The (0001) surface of K3P (P63/mmc) (19.4 Å film) was studied in DFT (r2SCAN), where its ionization potential equals 2.04 eV.